First-principles data

| Crystal | Functional | Remark | Result |
|---|---|---|---|
| the reaction Ti(cyclo[CCHCHCHCH])Cl3* → TiCl3* + cyclo[CCHCHCHCH]* on Si-terminated C49-TiSi2(021) (axes a < c < b) | rev-vdW-DF2 | the saddle has no imaginary mode on a rigid slab; a much lower path may exist; DFT didn't follow the whole path | TS Ti···C distance (bond cleavage) 2.37 Å; net QTAIM charge on the adsorbate in the transition state -1.22 e; E_ZPE(TS) − E_ZPE(IS) -0.07 eV |
| reaction Ti(CH3)CpCl2* → TiCpCl2* + CH3* on Al-terminated Al3Ti(110) | rev-vdW-DF2 | - | TS Ti···C distance (bond cleavage) 3.97 Å; magnitude of the imaginary vibrational wavenumber at the saddle point, slab kept rigid 84 cm⁻¹; net QTAIM charge on the adsorbate in the transition state -1.97 e; E_ZPE(TS) − E_ZPE(IS) -0.06 eV |